DFT results

formula  space group  method  effective mass of electrons [m₀]
Y₂MgPtO₆  R3  r²SCAN  2.70
YAg₂GaS₄  P1  r²SCAN  0.34